First-principles data

At the r2SCAN+rVV10 with HSE06 band edges level, rhombohedral CsTmS2 (#166) shows a p-type limit of EF − EV of -0.30 eV and an n-type doping limit (E_CBM − EF) of -0.85 eV.

According to r2SCAN with HSE06 band edges, B-Ta2O5 (#15) has a p-type limit of EF − EV of 1.74 eV and an n-type doping limit (E_CBM − EF) of -0.47 eV.

At the r2SCAN with HSE06 band edges level, hexagonal CaCuAs (#194) shows a p-type limit of EF − EV of -2.40 eV and an n-type doping limit (E_CBM − EF) of 0.51 eV.

At the r2SCAN with HSE06 band edges level, β-NaBH4 (#137) (remark: only lower bounds) shows a p-type limit of EF − EV of 4.69 eV and an n-type doping limit (E_CBM − EF) of 1.44 eV.

According to r2SCAN with HSE06 band edges, monoclinic RbBe2P3O10 (#15) (remark: only lower bounds) has a p-type limit of EF − EV of 0.50 eV.

At the r2SCAN with HSE06 band edges level, orthorhombic Ca3MgO4 (#65) (remark: only lower bounds) shows a p-type limit of EF − EV of 0.23 eV and an n-type doping limit (E_CBM − EF) of 0.90 eV.

According to r2SCAN with HSE06 band edges, orthorhombic SrMgSi (#62) has a p-type limit of EF − EV of -0.76 eV and an n-type doping limit (E_CBM − EF) of -0.62 eV.

At the r2SCAN+rVV10 with HSE06 band edges level, rhombohedral Cd4TeSe3 (#160) shows a p-type limit of EF − EV of -0.41 eV and an n-type doping limit (E_CBM − EF) of -0.75 eV.

At the r2SCAN+rVV10 with HSE06 band edges level, monoclinic Zn4(P2S6)3 (#12) shows a p-type limit of EF − EV of 0.14 eV.

According to r2SCAN+rVV10 with HSE06 band edges, tetragonal Hg2GeSiAs4 (#82) has a p-type limit of EF − EV of -0.22 eV and an n-type doping limit (E_CBM − EF) of -0.48 eV.

At the r2SCAN with HSE06 band edges level, ZnBe2Se3 (Cc) shows a p-type limit of EF − EV of -0.59 eV and an n-type doping limit (E_CBM − EF) of 0.75 eV.

According to r2SCAN with HSE06 band edges, tetragonal Cd2OSe (#122) has a p-type limit of EF − EV of 0.18 eV and an n-type doping limit (E_CBM − EF) of -1.94 eV.

At the r2SCAN+rVV10 with HSE06 band edges level, rhombohedral GeSb2Te4 (#160) (remark: Its two limits cross in one growth, so at every Fermi level some native defect's formation energy is below zero, and by these energies the crystal would disorder or decompose in that growth) shows a p-type limit of EF − EV of -0.04 eV and an n-type doping limit (E_CBM − EF) of 0.56 eV.

At the r2SCAN with HSE06 band edges level, triclinic Bi25GaO39 (#1) shows a p-type limit of EF − EV of 1.07 eV and an n-type doping limit (E_CBM − EF) of 0.92 eV.

According to r2SCAN with HSE06 band edges, AgHg2BS4 (Pmn21) has a p-type limit of EF − EV of 0.56 eV and an n-type doping limit (E_CBM − EF) of 0.49 eV.

According to r2SCAN+rVV10 with HSE06 band edges, monoclinic Ag2In2TeSe3 (#5) has a p-type limit of EF − EV of 0.14 eV and an n-type doping limit (E_CBM − EF) of -0.07 eV.